First-principles data

Compound, Case, Theory, Remark, σ_max (total electron-impact ionization) [Å²]
gaseous CF3Cl, name: chlorotrifluoromethane, binary-encounter-Bethe (BEB) theory on G0W0 levels//ωB97X-D3(BJ), this method missed its lab check, 7.83